monoclinic ordered Sb2Se1.5Te1.5 (space group C2/m, No. 12) by PET-OMAD-S (machine-learned potential) (remark: without LO-TO splitting) => top zone-centre optical mode 180 cm⁻¹